Simulation summary

HfO2 with the monoclinic P21/c structure and 6.25% cationic substitution by Ti, lattice-matched to the polar phase's (111) plane under +2% biaxial strain, own minimum-energy orientation, cation disorder from a single Hf30Ti2O64 SQS by DFT-PBEsol (remark: not checked against measurements) => minimum pseudocubic lattice parameter 4.910 Å, intermediate axis length of the pseudocubic unit cell 5.083 Å, longest pseudocubic lattice parameter 5.284 Å